First-principles data

compound & case & method & MFA Curie temperature from disordered spin configurations [K] \\
\hline
L21 Cu₂MnAl & transition: Curie & PBE disordered spins, mean field & 1003 \\